First-principles data

1. reaction Al(C2H5)3* → Al(C2H5)2* + C2H5* on Al-terminated θ-CuAl2(001) precovered with 1.1 iPr-amd per nm², 1.83 nm² cell, iPr-amd: N,N'-diisopropylacetamidinate: rev-vdW-DF2 (remark: this method missed its lab check on clean surfaces' barriers; no saddle was found on the path; the clean surface's cell may differ in width) coverage-induced shift of the proposed path's energy maximum (vs. clean surface, gas-phase reference) 0.02 eV
2. SiH2I2* dissociation to SiH2I* + I* over Cl-precovered (10.3 nm⁻²), Si-terminated C54-TiSi2(111), surface cell area 1.36 nm²: r2SCAN+rVV10//rev-vdW-DF2 (remark: the same calculation in rev-vdW-DF2 missed its lab check on clean surfaces' barriers; the layer has a lower arrangement that the search missed; the barrier may be too high, as the path starts above the reactants' lowest state; the surface itself rearranges; counts from the reactant's rearranged layer; the top may be too high, as its layer is in a higher form than the reactant's; may include a further rebuilding of the surface; the clean surface was searched harder than the layer; no saddle was found on the path; it binds differently on the clean surface) coverage-induced shift of the proposed path's energy maximum (vs. clean surface, gas-phase reference) 2.14 eV
3. dissociation of adsorbed Al(CH3)2Cl into adsorbed Al(CH3)2 and Cl on PF3-precovered Al/Ir-terminated IrAl(110) (2.9 PF3/nm²), surface cell area 1.02 nm²: rev-vdW-DF2 (remark: this method missed its lab check on clean surfaces' barriers; no saddle was found on the path; the clean surface's value is doubtful) coverage-induced shift of the proposed path's energy maximum (vs. clean surface, gas-phase reference) 0.17 eV